Simulation summary

When the copper zirconium selenide CuZr2Se4 [No. 227] is calculated with PBEsol, Reuss's bound at 300 K, the PBEsol-calculated K_Reuss at room temperature is 81.7 GPa.
When LiAgTe [P4/nmm] is calculated with PBEsol, Reuss's bound at 300 K, the PBEsol-calculated K_Reuss at room temperature is 33 GPa.
When the tantalum tungsten nitride TaW3N [No. 129] is calculated with PBEsol, Reuss's bound at 300 K, the PBEsol-calculated K_Reuss at room temperature is 326 GPa.
We ran PBEsol, Reuss's bound at 300 K on ThTcPO [P4/nmm] and found that its PBEsol-calculated K_Reuss at room temperature is 163 GPa.
When the scandium niobium nitride ScNbN2 [No. 194] is calculated with PBEsol, Reuss's bound at 300 K, the PBEsol-calculated K_Reuss at room temperature is 274 GPa.
We ran PBEsol, Reuss's bound at 300 K on CuSi2P3 [No. 44] and found that its PBEsol-calculated K_Reuss at room temperature is 102.3 GPa.
When Li4Ni3Zn3 intermetallic [No. 160] is calculated with PBEsol, Reuss's bound at 300 K, the PBEsol-calculated K_Reuss at room temperature is 74 GPa.
We ran PBEsol, Reuss's bound at 300 K on the nickel hydride Ni4H5 [No. 166] and found that its PBEsol-calculated K_Reuss at room temperature is 178 GPa.